Calculated properties

Crystal	System	Method	Remark	Result
amorphous ternary oxide containing indium and gallium in a mole ratio of 1 to 2	O atom (bonded to 1 In and 2 Ga; 2.75 Å from the defect) at an O vacancy holding two H (charge +2; as one H on metal and a hydroxyl; the missing O was bonded to 3 Ga; nearest metals Ga at 1.8 Å, Ga at 2.3 Å, Ga at 2.7 Å, Ga at 3.0 Å and Ga at 3.0 Å)	r²SCAN	such values missed their lab check; a learned potential made the glass	C_Q(¹⁷O) 5.33 MHz; quadrupolar asymmetry parameter ηQ 0.36
bimolecular gas-phase exchange BH(CH3)2 + SiH4 → BH2CH3 + SiH3CH3	-	transition-state theory with Eckart tunneling on ωB97M-V//ωB97X-D3(BJ)	not checked against measurements	log10 of the per-collision reaction probability at 100 °C in the high-pressure limit -18.7; log10 of the per-collision reaction probability at 200 °C in the high-pressure limit -15.8; log10 of the per-collision reaction probability at 300 °C in the high-pressure limit -13.8; log10 of the per-collision reaction probability at 400 °C in the high-pressure limit -12.5
aluminium nitride	chromium dopant on an aluminum site (Cr_Al), net spin 3 μB at charge 0 and 4 μB at charge -1	HSE06	such energies were too low in their lab check	classical (Franck-Condon) emission energy for radiative electron capture at charge 0 1.19 eV; vertical photoionization energy for electron emission from charge state -1 2.82 eV; photon energy of vertical emission on hole capture at charge -1, if radiative 2.78 eV; vertical photoionization energy for hole emission from charge state 0 4.40 eV
CH2C(C)OH(ads) → CHC(C)OH(ads) + H(ads) on the Ir(100) surface	-	rev-vdW-DF2	not checked against measurements	energy of reaction with all species adsorbed separately -0.28 eV